{"compound": "AgCu3O2", "space_group": "Cmce", "method": "MACE-MPA-0 (machine-learned potential)", "incompressibility [GPa]": 74}